[HSE06] PbVAsO6 [P312]: formation energy = -1.66 eV/atom
[PBEsol] La₂H₂Te₂SeS [Pm]: formation energy = -1.06 eV/atom
[mBEEF] NiTaF₆ [Fm3̄m] (remark: doubtful: it includes the strain energy of another functional's geometry): formation energy = -2.79 eV/atom
[PET-MAD-S 1.6 (machine-learned potential)] Cu2InGaTe4 [I-42m]: formation energy = -0.36 eV/atom
[PBEsol] LuLaO₂ [R3̄m]: formation energy = -2.97 eV/atom
[LDA] Mg₃CdZn₂O₆ [P3m1] (remark: doubtful: it includes the strain energy of another functional's geometry): formation energy = -2.24 eV/atom
[PET-OMat-S (machine-learned potential)] IrRh₂Al₃ [Cmmm]: formation energy = -1.04 eV/atom
[r2SCAN+D3(BJ)] Cd₃HgO₄ [P2/m]: formation energy = -1.03 eV/atom
[SevenNet-l3i5 (machine-learned potential)] Mn₄GaC [I422] (remark: not the ground state; doubtful: it relaxed to a cell whose proportions differ from the given one's by over 8%): formation energy = 0.23 eV/atom
[vdW-DF2] MnGa₂O₄ [P3̄m1] (remark: not the ground state; doubtful: it includes the strain energy of another functional's geometry): formation energy = -1.86 eV/atom
[r2SCAN] AgAl₃P₂Se₂ [P4̄m2]: formation energy = -0.73 eV/atom
[r2SCAN+rVV10] WIr₂Si₂ [P3̄m1]: formation energy = -0.22 eV/atom
[HSE06] HfAuAgZn [F4̄3m]: formation energy = -0.26 eV/atom
[PET-MAD-S 1.6 (machine-learned potential)] Ti₂Ge [P4/nmm]: formation energy = -0.65 eV/atom
[HSE06] Cd₂Sn₂AsP₂Sb [C2]: formation energy = -0.13 eV/atom
[PBEsol] Pt₂Ni₂CuRu₃ [Fmmm]: formation energy = 0.13 eV/atom
[WC] MgBe₂As₂ [P3̄m1] (remark: doubtful: it includes the strain energy of another functional's geometry): formation energy = -0.36 eV/atom
[r2SCAN] Na₂CdSnS₄ [I4̄]: formation energy = -0.97 eV/atom
[r2SCAN+rVV10] CaMgCu [P4/nmm] (remark: doubtful: it includes the strain energy of another functional's geometry): formation energy = -0.06 eV/atom
[r2SCAN] Zr2CuB2 [Cmmm]: formation energy = -0.65 eV/atom
[MACE-MPA-0 (machine-learned potential)] CaMgTl2Br5Cl [P1]: formation energy = -1.59 eV/atom
[LDA] LuOI [P4/nmm] (remark: doubtful: it includes the strain energy of another functional's geometry): formation energy = -3.02 eV/atom
[r2SCAN] ZrRuCuZn [Pmmm]: formation energy = -0.25 eV/atom
[MS-PBEl] PtS₂ [P6₃mc] (remark: doubtful: it includes the strain energy of another functional's geometry): formation energy = -0.29 eV/atom [measured: PtS2 (P-3m1): formation enthalpy = -108.8 kJ/mol]
[PET-MAD-S 1.6 (machine-learned potential)] vacancy-ordered double perovskite Rb₂SeBr₆: formation energy = -1.18 eV/atom
[r2SCAN] MgTaGe [P4/nmm]: formation energy = -0.29 eV/atom
[LDA] LaCu₄In [F4̄3m]: formation energy = -0.22 eV/atom
[optPBE-vdW] NiAu2Zn3 [P4/mmm]: formation energy = -0.20 eV/atom
[PBEsol] CuAl₅O₈ [F4̄3m]: formation energy = -2.71 eV/atom
[r2SCAN] Mg₂InGa [P4/mmm]: formation energy = -0.13 eV/atom
[r2SCAN] Na₂YAgI₅Br [P1]: formation energy = -1.50 eV/atom
[HSE06] Ba₂AgAuP₂ [P6̄m2] (remark: doubtful: it includes the strain energy of another functional's geometry): formation energy = -0.91 eV/atom